First-principles data

PBEsol0 gives Be2CdSe3 in Cc a calculated energy band gap of 3.91 eV.
r²SCAN gives SrCaPt2O6 in C2/m a calculated energy band gap of 1.40 eV.
HSE06+D3 gives C10H8Br2F2Sb2Pt in P-1 ((100) in-plane biaxial strain of +1%) a calculated energy band gap of 0.93 eV.
HSE predicts that Co4Fe3Ni in P-4m2 (at 3 GPa) has a calculated energy band gap of 0.00 eV.
HSE gives Ni2In-type CaH2 in P63/mmc (started as P63/mmc) a calculated energy band gap of 1.53 eV.
revTPSS predicts that ordered Ta0.75Nb0.25Ru in I4/mmm has a calculated energy band gap of 0.00 eV.
r²SCAN predicts that Ba2Cu2PAs in P-6m2 has a calculated energy band gap of 0.00 eV.
HSE gives PbO2 in I41/amd ((100) in-plane biaxial strain of +2%) (remark: doubtful) a calculated energy band gap of 0.59 eV. Experimentally, unstrained PbO2 (β, P42/mnm) has an optical gap of 1.7 eV.